Simulation summary

With r²SCAN, we obtain for Co at the Ni position (CoNi) in nickel trialuminide (Pmmm) (1/8 substitution) (remark: doubtful) a substitution energy of 0.26 eV.
Calculations on the (110) face of Al5Rh4Ti (P4/mmm) (6.3 Å thin film) with r²SCAN+SOC yield a density of states within about 0.2 eV of the Fermi level of 0.586 states/eV per atom.